BEEF-vdW gives hexagonal Cd₃Ag₃Al₂ (space group P6̄2m, No. 189) (remark: doubtful: it includes the strain energy of another functional's geometry) an E_form of 0.1 eV per atom.